Calculations on the loss of one Cl atom from adsorbed AlH3Cl to the Ir(111) surface, leaving AlH3* and Cl* with harmonic transition-state theory on r²SCAN+rVV10//rev-vdW-DF2 (remark: the same calculation in rev-vdW-DF2 missed its lab check on barriers; a bond is so stretched that an adsorbate may be little more than its pieces; the barrier may be far too high, as the path may not begin at the reactant's lowest pose) yield a log10(k_f/s⁻¹) at 200 °C of -3.0, a log10(k_f/s⁻¹) at 300 °C of -0.3, a log10(k_f/s⁻¹) at 400 °C of 1.6 and a 300 °C reverse rate constant per site at unit coverages, log10(k/s⁻¹) of 9.5.
Calculations on the reaction Sc(cyclo[CCHCHCHCH])(Cp)* → Sc(Cp)* + cyclo[CCHCHCHCH]* on Al/Sc-terminated Al3Sc(111) with harmonic transition-state theory on optB88-vdW//rev-vdW-DF2 (remark: the same calculation in rev-vdW-DF2 missed its lab check on barriers; DFT didn't follow the whole path) yield a log10(k_f/s⁻¹) at 200 °C of 1.7, a log10(k_f/s⁻¹) at 300 °C of 3.7, a log10(k_f/s⁻¹) at 400 °C of 5.0 and a 300 °C reverse rate constant per site at unit coverages, log10(k/s⁻¹) of 7.6.
Calculations on splitting of chemisorbed Al(CH3)2Br into adsorbed Al(CH3)2 and a bromine adatom on Al-terminated Al3Ti(110) with harmonic transition-state theory on optB88-vdW//rev-vdW-DF2 (remark: the same calculation in rev-vdW-DF2 missed its lab check on barriers; an adsorbate has partly split; only an estimate, as no saddle converged) yield a log10(k_f/s⁻¹) at 200 °C of 13.0, a log10(k_f/s⁻¹) at 300 °C of 13.0 and a log10(k_f/s⁻¹) at 400 °C of 12.9.
Calculations on the reaction Rh(acac)(cod)* → Rh(acac)* + cod* on Rh(111) precovered with 3.8 NH per nm² (1.57 nm² cell, acac: acetylacetonate, cod: 1,5-cyclooctadiene) with harmonic transition-state theory on RPBE//rev-vdW-DF2 (remark: DFT didn't follow the whole path; may be too fast, as any rise to the separated fragments isn't counted; the reactant is unbound in this method, so this means little) yield a log10(k_f/s⁻¹) at 200 °C of -8.2, a log10(k_f/s⁻¹) at 300 °C of -4.3 and a log10(k_f/s⁻¹) at 400 °C of -1.5.
Calculations on the reaction cyclo[CCCHCHCH]* → CHCHCHCC* on Mo/N-terminated β-Mo2N(001) with harmonic transition-state theory on optB88-vdW//rev-vdW-DF2 (remark: the same calculation in rev-vdW-DF2 missed its lab check on barriers) yield a log10(k_f/s⁻¹) at 200 °C of 0.1, a log10(k_f/s⁻¹) at 300 °C of 2.4, a log10(k_f/s⁻¹) at 400 °C of 4.0 and a common logarithm of the rate constant of the back reaction in s⁻¹ at 300 °C of 1.9.
Calculations on the reaction COOH* → CO2* + H* on Si-terminated C54-TiSi2(111) with harmonic transition-state theory on RPBE//rev-vdW-DF2 yield a log10(k_f/s⁻¹) at 200 °C of 5.2, a log10(k_f/s⁻¹) at 300 °C of 6.6, a log10(k_f/s⁻¹) at 400 °C of 7.6 and a 300 °C reverse rate constant per site at unit coverages, log10(k/s⁻¹) of -2.4.
Calculations on *CH2C → *CHC + *H on the Al/Rh-terminated RhAl(110) facet with harmonic transition-state theory on rev-vdW-DF2 (remark: this method missed its lab check on barriers) yield a log10(k_f/s⁻¹) at 200 °C of 4.4, a log10(k_f/s⁻¹) at 300 °C of 6.0, a log10(k_f/s⁻¹) at 400 °C of 7.1 and a 300 °C reverse rate constant per site at unit coverages, log10(k/s⁻¹) of 4.0.
Calculations on the loss of one H atom from adsorbed CHNH to the Ru(10-15) surface, leaving CNH* and H* with harmonic transition-state theory on r²SCAN+rVV10//rev-vdW-DF2 (remark: the same calculation in rev-vdW-DF2 missed its lab check on barriers) yield a log10(k_f/s⁻¹) at 200 °C of 12.7, a log10(k_f/s⁻¹) at 300 °C of 12.8, a log10(k_f/s⁻¹) at 400 °C of 12.9 and a 300 °C reverse rate constant per site at unit coverages, log10(k/s⁻¹) of 6.2.
With harmonic transition-state theory on RPBE//rev-vdW-DF2, we obtain for surface decomposition of WOI* to WI* + O* on the Si termination of tetragonal-phase WSi2(112) (remark: the saddle has no imaginary mode on a rigid slab; the barrier may be too low, as DFT didn't follow the whole path) a log10(k_f/s⁻¹) at 200 °C of -0.1, a log10(k_f/s⁻¹) at 300 °C of 2.1 and a log10(k_f/s⁻¹) at 400 °C of 3.7.
Calculations on the reaction SiH* → H* + Si* on Si-terminated IrSi(011) (axes b < a < c) with harmonic transition-state theory on rev-vdW-DF2 (remark: this method missed its lab check on barriers; no saddle, as the path falls straight to the products) yield a log10(k_f/s⁻¹) at 200 °C of 10.4, a log10(k_f/s⁻¹) at 300 °C of 10.8, a log10(k_f/s⁻¹) at 400 °C of 11.1 and a 300 °C reverse rate constant per site at unit coverages, log10(k/s⁻¹) of 9.3.
With harmonic transition-state theory on rev-vdW-DF2, we obtain for the reaction SiI3CH3* → CH3* + SiI3* on Cu(111) (remark: this method missed its lab check on barriers; the path may rise further; only an estimate, as no saddle converged; further bonds break past the saddle) a log10(k_f/s⁻¹) at 200 °C of 11.6, a log10(k_f/s⁻¹) at 300 °C of 11.7, a log10(k_f/s⁻¹) at 400 °C of 11.7, a 300 °C reverse rate constant per site at unit coverages, log10(k/s⁻¹) of 10.0 and a log10 γ at 300 °C, γ = reaction probability per gas-surface collision of 0.0.
Calculations on the CNH* → NH* + C* step on the tetragonal MoSi2(112) surface with Si termination with harmonic transition-state theory on r²SCAN+rVV10//rev-vdW-DF2 (remark: the same calculation in rev-vdW-DF2 missed its lab check on barriers; the barrier may be too low, as DFT didn't follow the whole path) yield a log10(k_f/s⁻¹) at 200 °C of 3.2, a log10(k_f/s⁻¹) at 300 °C of 5.0 and a log10(k_f/s⁻¹) at 400 °C of 6.3.